Simulation summary

crystal; space group; method; spontaneous polarisation [μC/cm²]
ordered Mg0.2Zn0.8Se; P3m1, #156; r2SCAN+rVV10, at 0 K, by one route; 57.4